Calculations on an ordered monolayer of the alkyne C6H10 (R-C≡CH → RCC* + ½ H2, R = butyl) on bare (100)-oriented copper surface (3.94 molecules per nm², 1 per cell) with rev-vdW-DF2 (remark: this kind of calculation missed its lab check) yield a monolayer thickness (top atom of the uncoated surface to top atom of the molecules, excluding H) of 4.9 Å.
Calculations on an ordered monolayer of the carboxylic acid C5H10O2 (R-COOH → RCOO* + ½ H2, R = butyl) on bare (110)-oriented tantalum surface (5.21 molecules per nm², 2 per cell) with rev-vdW-DF2 (remark: this kind of calculation missed its lab check; a carboxylate has bent over, and binds through its carbon too) yield a monolayer thickness (top atom of the uncoated surface to top atom of the molecules, excluding H) of 6.8 Å.
With rev-vdW-DF2, we obtain for an ordered monolayer of the thiol C11H22S (R-SH → RS* + ½ H2, R = undec-10-enyl) on bare (0001)-oriented ruthenium surface (3.97 molecules per nm², 1 per cell) (remark: this kind of calculation missed its lab check) a monolayer thickness (top atom of the uncoated surface to top atom of the molecules, excluding H) of 11.5 Å.
With rev-vdW-DF2, we obtain for an ordered monolayer of the thiol C6H6S (R-SH → RS* + ½ H2, R = phenyl) on bare (110)-oriented tungsten surface (4.72 molecules per nm², 2 per cell) (remark: this kind of calculation missed its lab check) a monolayer thickness (top atom of the uncoated surface to top atom of the molecules, excluding H) of 6.3 Å.
With rev-vdW-DF2, we obtain for an ordered monolayer of the thiol C8H18S (R-SH → RS* + ½ H2, R = octyl) on bare Mo(110) (4.77 molecules per nm², 1 per cell) (remark: this kind of calculation missed its lab check) a monolayer thickness (top atom of the uncoated surface to top atom of the molecules, excluding H) of 10.6 Å.
With rev-vdW-DF2, we obtain for an ordered monolayer of the alkene C8H8 (Si-H* + R-CH=CH2 → Si-CH2CH2R*, R = phenyl) on H-terminated Si(111) (one H per surface Si atom) (5.21 molecules per nm², 2 per cell) (remark: this kind of calculation missed its lab check) a monolayer thickness (top atom of the uncoated surface to top atom of the molecules, excluding H) of 7.0 Å.
Calculations on an ordered monolayer of the phosphonic acid C11H25O3P (R-PO(OH)2 → RPO3H* + H*, R = undecyl, H* on a surface anion) on bare monoclinic HfO2(001) (3.79 molecules per nm², 1 per cell) with rev-vdW-DF2 (remark: this kind of calculation missed its lab check; includes a rearrangement of the surface) yield a monolayer thickness (top atom of the uncoated surface to top atom of the molecules, excluding H) of 11.5 Å.
With rev-vdW-DF2, we obtain for an ordered monolayer of the phosphonic acid C11H25O4P (R-PO(OH)2 → RPO3H* + ½ H2, R = 11-hydroxyundecyl) on bare (0001)-oriented cobalt surface (3.81 molecules per nm², 1 per cell) (remark: this kind of calculation missed its lab check) a monolayer thickness (top atom of the uncoated surface to top atom of the molecules, excluding H) of 12.5 Å.
Calculations on an ordered monolayer of the carboxylic acid C3H6O2 (R-COOH → RCOO* + H*, R = ethyl, H* on a surface anion) on unmodified WO₃(001) in the monoclinic phase (3.69 molecules per nm², 2 per cell) with rev-vdW-DF2 (remark: this kind of calculation missed its lab check; protons moved, so the layer isn't quite the equation's product) yield a monolayer thickness (top atom of the uncoated surface to top atom of the molecules, excluding H) of 2.7 Å.
With rev-vdW-DF2, we obtain for an ordered monolayer of the silanetriol C18H40O3Si (O-H* + R-Si(OH)3 → O-Si(OH)2R* + H2O, R = octadecyl) on hydroxylated α-Al₂O₃(0001) slab with 15.3 bridging OH per nm² of surface (3.41 molecules per nm², 2 per cell) (remark: this kind of calculation missed its lab check; the silanes aren't cross-linked) a monolayer thickness (top atom of the uncoated surface to top atom of the molecules, excluding H) of 17.2 Å.
Calculations on an ordered monolayer of the phosphonic acid C7H9O3P (R-PO(OH)2 → RPO3H* + H*, R = benzyl, H* on a surface anion) on bare Cu2O(111) (4.84 molecules per nm², 3 per cell) with rev-vdW-DF2 (remark: this kind of calculation missed its lab check; a non-stoichiometric surface may be more stable; not every molecule is bonded to the surface; protons moved, so the layer isn't quite the equation's product; includes a rearrangement of the surface) yield a monolayer thickness (top atom of the uncoated surface to top atom of the molecules, excluding H) of 7.8 Å.
With rev-vdW-DF2, we obtain for an ordered monolayer of the silanetriol C11H24O3Si (O-H* + R-Si(OH)3 → O-Si(OH)2R* + H2O, R = undec-10-enyl) on α-quartz SiO2(0001) with 9.7 geminal silanols per nm² (3.25 molecules per nm², 2 per cell) (remark: this kind of calculation missed its lab check; the silanes aren't cross-linked; includes a rearrangement of the surface) a monolayer thickness (top atom of the uncoated surface to top atom of the molecules, excluding H) of 10.3 Å.
Calculations on an ordered monolayer of the thiol C4H10S (R-SH → RS* + ½ H2, R = butyl) on bare TiN(100) (4.48 molecules per nm², 2 per cell) with rev-vdW-DF2 (remark: this kind of calculation missed its lab check) yield a monolayer thickness (top atom of the uncoated surface to top atom of the molecules, excluding H) of 6.0 Å.
With rev-vdW-DF2, we obtain for an ordered monolayer of the thiol C11H24OS (R-SH → RS* + H*, R = 11-hydroxyundecyl, H* on a surface anion) on bare anatase TiO2(101) (2.58 molecules per nm², 1 per cell) (remark: this kind of calculation missed its lab check; protons moved, so the layer isn't quite the equation's product) a monolayer thickness (top atom of the uncoated surface to top atom of the molecules, excluding H) of 8.3 Å.